Simulation summary

| crystal | space group | system | functional | remark | result |
|---|---|---|---|---|---|
| Ba6SnO8 | Fm-3m, #225 | biaxially strained by -3% in the (001) plane | PET-MAD-S 1.6 (machine-learned potential) | - | volume per atom 20 Å³/atom |
| Co4LiIn3 | P4/mmm, #123 | - | DFT-PBEsol | - | lowest ω_opt(Γ) (< 0 if imaginary) 72.51 cm⁻¹ |
| C2H6Cd | P21/c, #14 | - | HSE06+D3(BJ) | doubtful | hole eff. mass (directional harmonic avg.) 1.790 m0 |
| CdCrRh2 | P4/mmm, #123 | - | DFT (r2SCAN) | - | mean nearest-neighbour distance 2.601 Å; average distance from the Cd site to its 14 nearest neighbors 2.976 Å |
| Au5Al3 | Cmmm | - | PET-OMat-S (machine-learned potential) | doubtful: it relaxed to a cell whose proportions differ from the given one's by over 8% | bulk modulus K 118 GPa |
| YRhH6 | R-3m, #166 | ε = -3% along [0001], all other strain components zero | PBE0 | - | calculated Eg (direct) 3.734 eV |
| LiZr4TiGe4 | P4/m, #83 | - | revTPSS | - | density of states within about 0.2 eV of the Fermi energy 0.497 states/eV per atom |
| K2Ga2As3 | P21/c, #14 | uniaxially strained by +0.75% along [100] | DFT (LDA) | - | hole eff. mass (directional harmonic avg.) 0.340 m0 |
| TaWV2GeSi | Pm, #6 | - | PET-OMat-S (machine-learned potential) | without LO-TO splitting | maximum zone-center phonon frequency (no LO-TO splitting) 416 cm⁻¹ |
| Ti2Nb3Ni5 | P4/mmm, #123 | - | PET-OMat-S (machine-learned potential) | without LO-TO splitting | maximum zone-center phonon frequency (no LO-TO splitting) 240 cm⁻¹ |
| Ta7Ge | Pm-3, #200 | - | r2SCAN+rVV10 | - | E_form -0.1 eV/atom |
| Li2CaPH | Cmcm, #63 | - | GW (G0W0 from HSE06) | - | calculated bandgap 2.6 eV |